NaLiSiH₆ (space group No. 149), neutral sodium-on-silicon antisite, 72-atom simulation cell
functional: GGA-PBEsol
remark: doubtful
net spin magnetization integrated over the cell: 0.333 Bohr magnetons
largest on-site spin moment: 0.024 Bohr magnetons

calcium palladium gallium germanide CaPd₂GaGe (space group No. 129), (100) slab, 8.3 Å thick layer
functional: r2SCAN+rVV10+SOC
remark: doubtful: it includes the strain energy of another functional's geometry
specific surface energy: 1.27 J m⁻²

Sc2CuAuGa2 (space group Pmc21)
functional: GGA-PBEsol
formation energy per atom: -0.67 eV per atom

(001) lutetium niobate surface (space group No. 12), 20.2 Å thick layer
functional: vdW-DF-cx
EA: 4.16 eV

CaPd₂Sn intermetallic (space group No. 33), (100) slab, 3.7 Å thick layer
functional: HSE06 hybrid DFT
computed electronic band gap: 0.00 eV

Na2GeO3 (space group Cm), neutral Na vacancy, 36-atom cell
functional: GGA-PBEsol
remark: doubtful: it relaxed to a cell whose proportions differ from the given one's by over 8%
net spin magnetization integrated over the cell: 1 Bohr magnetons
largest on-site spin moment: 0.150 Bohr magnetons

Ta₁₁Nb intermetallic (space group No. 12), neutral vacancy on the tantalum sublattice (site 2 of 5), in the tantalum-rich limit, using a cell of 36 atoms
functional: HSE06 hybrid DFT
remark: doubtful: it includes the strain energy of another functional's geometry
formation energy: 3.17 eV

ScTi₃ intermetallic (space group No. 63), (001) slab, 4.7 Å thick layer
functional: MACE-MPA-0 (machine-learned potential)
specific surface energy: 1.39 J m⁻²

IrCuAl₂ intermetallic (space group No. 67), lead substitutional on iridium, 12.5% Pb doping
functional: r2SCAN meta-GGA
lattice constant a: 5.241 Å
b-axis lattice constant: 7.914 Å
c-axis lattice parameter: 5.349 Å
⟨d_NN⟩ (dopant site, 14-fold coordination): 2.929 Å
relative change in volume per atom: 4.353 %

yttrium cobalt iodide Y₇CoI₁₂ (space group No. 148)
functional: MACE-MPA-0 (machine-learned potential)
bulk modulus B: 14 GPa

sodium lithium lanthanum phosphide NaLi₂LaP₂ (space group No. 164)
functional: r2SCAN+SOC
computed lowest direct band-gap energy E_dir: 1.464 eV

CaAg₂TeSe₄ (space group No. 74)
functional: r2SCAN meta-GGA
DOS near E_F (about ±0.4 eV): 0.365 states/eV per atom

Ir2ZnGa (space group Fm-3m), Ge substituting for Ga, 1 in 8
functional: AM05
DOS near E_F (about ±0.4 eV): 0.279 states/eV per atom

iridium molybdenum oxide IrMoO₅ (space group No. 38), aluminum substitutional on iridium, 1 out of 4
functional: r2SCAN meta-GGA
energy of substitution: -5.69 eV

(101̄0) magnesium silicide surface (space group No. 189), 12.2 Å thick layer
functional: HSE06 hybrid DFT
DOS near E_F (about ±0.2 eV): 0.182 states/eV per atom

SrLa2AlO (space group P4/mmm), neutral O vacancy, 30-atom cell
functional: HSE06 hybrid DFT
DOS near E_F (about ±0.4 eV): 0.429 states/eV per atom

NbRh3 (space group Pm-3m), Sn substituting for Nb, 25% Sn
functional: HSE06 hybrid DFT
DOS near E_F (about ±0.4 eV): 0.429 states/eV per atom

LuRhSn intermetallic (space group No. 189)
functional: GGA-PBEsol
V/N: 19.6 Å³ per atom

A15 trichromium silicide, magnesium substitutional on silicon, 1 out of 8
functional: GGA-PBEsol
DOS near E_F (about ±0.4 eV): 0.674 states/eV per atom

Hf₂CrMn₃ intermetallic (space group No. 166), neutral vacancy on the manganese sublattice, 24-atom simulation cell
functional: GGA-PBEsol
spin polarisation near the Fermi level: 7.99 %

GeAs₅ (space group No. 12)
functional: PET-OMat-S (machine-learned potential)
V/N: 20.2 Å³ per atom

barium zirconium iron oxide Ba₂ZrFeO₆ (space group No. 139)
functional: GAM
DOS near E_F (about ±0.4 eV): 0.194 states/eV per atom
spin polarisation near the Fermi level: 75.95 %
largest on-site spin moment: 3.471 Bohr magnetons

ytterbium ruthenium silicide YbRu₂Si₂ (space group No. 139), neutral vacancy on the ytterbium sublattice, 25-atom simulation cell
functional: optB86b-vdW
DOS near E_F (about ±0.4 eV): 0.471 states/eV per atom

Nb₂Co intermetallic (space group No. 140), (101) slab, 5.7 Å thick layer
functional: HISS+SOC
DOS near E_F (about ±0.2 eV): 0.741 states/eV per atom

Rb3OI (space group Pm-3m), Cl substituting for I, 1 in 7
functional: MS0
computed width of the largest electronic gap close to E_F: 1.093 eV
computed energy separation between the highest filled and lowest empty states: 1.093 eV

tantalum niobium oxide TaNbO₅ (space group No. 10), neutral tantalum-on-niobium antisite, 28-atom supercell, referenced to the pure elements
functional: GGA-PBEsol
remark: doubtful: the cell isn't fully relaxed
formation energy: -0.70 eV

strontium magnesium germanide SrMgGe (space group No. 62), (100) slab, 15.5 Å thick layer
functional: optPBE-vdW
remark: doubtful: it includes the strain energy of another functional's geometry
specific surface energy: 1.13 J m⁻²

Au₅Ag₄Al intermetallic (space group No. 123), (110) slab, 6.2 Å thick layer
functional: HSE06 hybrid DFT
DOS near E_F (about ±0.2 eV): 0.266 states/eV per atom

magnesium actinium oxide MgAc₂O₄ (space group No. 139), (100) slab, 9.8 Å thick layer
functional: HSE06 hybrid DFT
EA: 1.39 eV

barium zirconium manganese oxide Ba₂ZrMnO₆ (space group No. 225)
functional: MACE-MPA-0 (machine-learned potential)
remark: not the ground state
polycrystalline shear modulus in the Voigt-Reuss-Hill approximation: 77.16 GPa
VRH Young's modulus: 193.6 GPa
elastic stiffness c11: 223.4 GPa
elastic stiffness c12: 85.71 GPa
elastic stiffness c44: 83.27 GPa
maximum phonon frequency at Γ (simulation cell): 635.0 cm⁻¹

TiNb₂WAl₁₂ intermetallic (space group No. 35), neutral hydrogen at an interstitial site, 48-atom supercell, referenced to the pure elements
functional: GGA-PBEsol
formation energy: 0.41 eV

(100) Mg₂CdS₂Se surface (space group No. 36), 6.2 Å thick layer
functional: r2SCAN+D4
valence band maximum below the vacuum level: 6.32 eV